[r2SCAN+U] AgMo2O7 (space group P21, #4): maximum local magnetic moment = 0.45 μB, saturation magnetic polarisation Js = 0.00 T, min(E_non-FM) − EFM = -27 meV per magnetic atom